Calculated properties

DD-r²SCAN gives Cu_Mg in MgO (magnesium oxide) [Fm3̄m, cubic] (total magnetic moment 1 μB for q = 0 and 0 μB for q = -1) a mass-weighted displacement ΔQ between charge states 0 and -1 of 1.45 amu^½ Å and a maximum displacement of any atom between the q = 0 and q = -1 geometries of 0.19 Å.

ωB97M-V/C-PCM//B3LYP-D4 gives the Si–N scission reaction between F⁻ and a water-solvated silicon nitride cluster (SiF₃-NHSiH₃) (extra explicit waters: 6, etchant: 1 M, mechanism: associative) (remark: this method missed its lab check; another path, with a much lower barrier, may be taken instead; ωB97M-V's Si-N barriers are far below those from measured etch rates) a Δ‡G at 25 °C (greatest increase from the reactants or any preceding local minimum) of 34.1 kJ mol⁻¹ and a log10(k_Eyring/s⁻¹) per bond at 25 °C with 1 mol/L etchant of 6.8.